DFT results

crystal	system	theory	remark	basal-plane static dielectric constant at fixed strain	εzz (static, z ∥ c) at constant strain
wurtzite AlN co-doped with Zn (4.17% of cation sites) and V (2.08% of cation sites)	fully relaxed, single Al₄₅Zn₂VN₄₈ SQS	r2SCAN+rVV10	-	8.28	9.93
wurtzite AlN co-doped with Zn (8.33% of cation sites) and Ti (8.33% of cation sites)	(0001) film, +3% epitaxial strain, one Al₄₀Zn₄Ti₄N₄₈ SQS supercell	r²SCAN	not checked against measurements	9.45	12.82
wurtzite GaN co-doped with Ca (25% of cation sites) and Ge (25% of cation sites)	fully relaxed, single Ga₂₄Ca₁₂Ge₁₂N₄₈ SQS	GGA-PBEsol	not checked against measurements	12.29	12.91
wurtzite Al₀.₇₅Sc₀.₂₅N with Zn on 4.17% of the cation sites and O on 4.17% of the anion sites	fully relaxed, single Al₃₄Sc₁₂Zn₂N₄₆O₂ SQS	r²SCAN	-	9.21	12.10